First-principles data

r2SCAN run on Ti2Nb2CN3 [Imm2] finished: bulk resistivity at room temperature = 32 μΩ·cm